Simulation summary

crystal, space group, case, functional, WF [eV], experiment
Dy2Co7B3 (10-11) surface, P6/mmm, "top layer Co (out of CoB), then Dy", r²SCAN, 4.00, -
DyIr2B2 (001) surface, Fddd, "top layer 2 Ir, then DyB2", r²SCAN, 4.36, -
HfTi5C5 (010) surface, C2/m, "top layer HfTi5C5, then HfTi5C5", r²SCAN, 4.03, -
ErPtSb, F-43m, "(100) surface, ending in half a plane of Pt over ErSb", r²SCAN, 3.78, -
SrMg5Ga2 (010) surface, Immm, "top layer 2 Mg, then SrMgGa2", r²SCAN, 3.31, -
4H-Ag, P63/mmc, "(10-11) surface, ending in half a plane of Ag over Ag and Ag", r²SCAN, 4.30, Ag (Fm-3m): work function = 4.64 eV
ZrSnBi (001) surface, P4/nmm, "top layer Bi, then Zr", r2SCAN+rVV10, 4.55, -
YPd2B2C (yttrium palladium borocarbide), I4/mmm, "(101) surface plane, top layer Y, then Pd", r²SCAN, 2.75, -
LuIr3B2 (11-21) surface, P6/mmm, "top layer half a plane of Ir, then LuIr2B2", r²SCAN, 4.80, -
Sc2Mg2Ag2AuZn, P-4m2, "(101) surface, ending in 2 Ag over 2 Mg", r²SCAN, 3.53, -
Nb4CrSi3, I4/mcm, "(110) surface, ending in 2 Nb over Si", r²SCAN, 3.93, -
C15 CaPd2 (111) surface, -, "top layer half a plane of Pd, then Ca", r²SCAN, 2.82, -
BaSr3Ir (101) surface, P2_1, "top layer half a plane of Sr, then Sr and Sr", r2SCAN+rVV10, 2.57, -
Y2RhSi3 (0001) surface, P6_3/mmc, "top layer half a plane of Y, then Rh", r²SCAN, 2.30, -
Cu3SnO4 (110) surface, Cm, "top layer half a plane of Cu, then O", r²SCAN, 5.69, -
AgIn3As2Se2 (100) surface, P-4m2, "top layer In2AsSe, then AgInAsSe", r2SCAN+rVV10, 4.06, -